Simulation summary

SnFr2I6 in Fm-3m / HSE06 / calculated minimum direct band gap: 0.83 eV / calculated fundamental gap including spin–orbit effects: 0.68 eV / calculated lowest direct energy gap with spin–orbit effects: 0.68 eV